With GGA-PBE, we obtain for B₄Ca₂Rh₅ (#69) a shear modulus of 83 GPa and a Young's modulus of 211 GPa.